First-principles data

An Al atom (bonded to 3 Cl, and to O of the surface) of intact adsorbed AlCl3 on amorphous SiO2 surface with F at an areal density of 4.1 atoms/nm² (at a coverage of 0.69/nm²) was studied in PBEsol ΔSCF on r²SCAN+rVV10 geometries (remark: its lab check passed, but had no case like this; one small patch, and a learned potential made the glass; the surface is metastable, as it has a lower form; its calibration, in a metal, may not carry over), where its EB(Al 2p3/2) (adsorbate-free surface E_vac = 0, calibrated to one experimental line) equals 80.73 eV.

Within r²SCAN ΔSCF on r²SCAN+rVV10 geometries, an Al atom (bonded to 3 Cl, and to 2 O of the surface) of intact adsorbed AlCl3 on hydroxylated wurtzite ZnO(0001) (5.6 bridging OH/nm²) (at a coverage of 0.92/nm²) (remark: its lab check passed, but had no case like this; the slab has an unscreened polarization field; partly dissociated, with a bond stretched by over 18%; the slab's own field lowers the top's lines by roughly 0.2 eV against the substrate's; its calibration, in a metal, may not carry over; at best metastable, as a reacted form is lower; a bond of the surface opens) is found to have an EB(Al 2p3/2) (adsorbate-free surface E_vac = 0, calibrated to one experimental line) of 77.89 eV.

An Al atom (bonded to 3 Cl, and to 2 N and Ga of the surface) of intact adsorbed AlCl3 on clean GaN(10-10) (at a coverage of 1.01/nm²) was studied in PBEsol ΔSCF on r²SCAN+rVV10 geometries (remark: its lab check passed, but had no case like this; its calibration, in a metal, may not carry over; at best metastable, as a reacted form is lower), where its EB(Al 2p3/2) (adsorbate-free surface E_vac = 0, calibrated to one experimental line) equals 79.85 eV.

A surface Al atom (bonded to 3 N, and to F of the adsorbate; 0.8 Å below the adsorbate-free surface's top heavy atom; one of 3 alike) beside reacted F2 (split into 2 × F (on Al)) on clean AlN(10-10) (at a coverage of 1.08/nm²) was studied in PBEsol ΔSCF on r²SCAN+rVV10 geometries (remark: its lab check passed, but had no case like this; its calibration, in a metal, may not carry over; other products may be lower), where its EB(Al 2p3/2) (adsorbate-free surface E_vac = 0, calibrated to one experimental line) equals 78.10 eV.

A surface Al atom (bonded to 4 O, and to N of the adsorbate; 1.6 Å below the adsorbate-free surface's top heavy atom) beside intact adsorbed aniline on α-Al2O3 with a hydroxylated (0001) facet carrying terminal OH at 5.1 nm⁻² and bridged OH at 5.1 nm⁻² (at a coverage of 0.73/nm²) was studied in PBEsol ΔSCF on r²SCAN+rVV10 geometries (remark: its calibration, in a metal, may not carry over; at best metastable, as a reacted form is lower; a bond of the surface opens), where its EB(Al 2p3/2) (adsorbate-free surface E_vac = 0, calibrated to one experimental line) equals 80.02 eV.

Within RPBE ΔSCF on r²SCAN+rVV10 geometries, a surface Al atom (bonded to 9 Al, and to W of the adsorbate; 0.2 Å above the adsorbate-free surface's top heavy atom) beside the adsorbed product of the step W(CO)5* → W(CO)4* + CO* (earlier: W(CO)6 dissociates at its bond to CO) on adsorbate-free Al (111) facet (at a coverage of 0.91/nm²) (remark: its lab check passed, but had no case like this; the product may have lower forms) is found to have an Al 2p3/2 core-level binding energy (CLBE, Fermi-level reference, aligned to one measured peak) of 72.78 eV and a XPS chemical shift of Al 2p3/2 from the substrate component of 0.14 eV.

Within PBEsol ΔSCF on r²SCAN+rVV10 geometries, an Al atom (bonded to 3 H and N) of intact adsorbed AlH3(NMe3) on Ir(111), with a quarter layer of O in fcc hollows (2×2) (coverage 0.98 per nm²) (remark: its lab check passed, but had no case like this; its calibration, in a metal, may not carry over; at best metastable, as a reacted form is lower) is found to have an Al 2p3/2 core-level binding energy (CLBE, Fermi-level reference, aligned to one measured peak) of 71.91 eV.

An Al atom (in C2H6Al; bonded to 2 C, and to 3 Co of the surface) of the adsorbed product of the step AlMe3 → AlMe2* + Me* on adsorbate-free Co (0001) facet (at a coverage of 1.19/nm²) was studied in RPBE ΔSCF on r²SCAN+rVV10 geometries (remark: its lab check passed, but had no case like this; its calibration, in a metal, may not carry over; the product may have lower forms), where its Al 2p3/2 core-level binding energy (CLBE, Fermi-level reference, aligned to one measured peak) equals 72.23 eV.